First-principles data

crystal	symmetry	functional	remark	enthalpy of mixing ΔH$_{mix}$ with respect to pure P63/mmc magnesium and P63/mmc zinc [meV atom⁻¹]
orthorhombic ordered Mg$_{0.5}$Zn$_{0.5}$	Pmma, no. 51	RPBE	doubtful: the cell and its end members may not have kept one structure	-86.39